adsorbed H atom on the Ru/Si-terminated RuSi(110) surface (CsCl-type lattice) pre-dosed with 14.4 F per nm², simulation cell of 0.97 nm² in the surface plane / rev-vdW-DF2 (remark: the surface itself rearranges; the layer rearranges into a lower form than its reference; an adsorbed state may be short-lived; the layer has a lower arrangement that the search missed; the search may have missed a lower arrangement of the layer; may include a further rebuilding of the surface; the layer is metastable) / net Bader charge of the adsorbate: -0.16 e / ΔWF on adsorption: -0.07 eV / maximum harmonic vibrational wavenumber of the adsorbate: 1358 cm⁻¹